Calculated properties

Task: estimate the DFT (PBEsol) result for Hg substituting for Al in Al2AsPO8 [I-4] (1 in 4).
Answer: substitution energy 8.98 eV